First-principles data

crystal; symmetry; case; functional; remark; ballistic Landauer conductance per unit width at μ − EF = -0.2 eV [G₀/nm]; ballistic Landauer conductance per unit width at μ − EF = -0.1 eV [G₀/nm]; ballistic Landauer conductance per unit width at μ − EF = +0.1 eV [G₀/nm]; ballistic Landauer conductance per unit width at μ − EF = +0.2 eV [G₀/nm]
RuAl; No. 221; freestanding 1.04-nm-thick (100)-oriented thin film, 7 atomic layers thick, Al-terminated top and bottom, current in the [010] direction at 300 K; r2SCAN; not checked against measurements; 14.0; 12.2; 9.26; 8.51
WSi2; No. 139; freestanding 1.19-nm-thick (101)-oriented thin film, 12 atomic layers thick, terminated on each side by Si 0.99 Å above the next W plane before relaxation, current in the [1-1-1] direction at 300 K; RPBE on rescaled r²SCAN geometries; not checked against measurements; 7.72; 6.85; 5.67; 4.87